Calculated properties

According to r²SCAN on r²SCAN+rVV10 geometries, a surface Hf atom (bonded to 3 O and 4 F, and to I of the adsorbate; 1.9 Å below the adsorbate-free surface's top heavy atom) beside reacted HfI4 (split into HfI3 (on F) and I (on Hf)) on fluorinated monoclinic HfO2(-111), with 18.3 F per nm² (coverage 0.76 per nm²) (remark: the surface is metastable, as it has a lower form; other products may be lower; less sure, as electrons probably drifted into a level that the hole pulls down) has a final-state partial charge on Hf from Bader analysis, including the charge of the core hole of 2.56 e.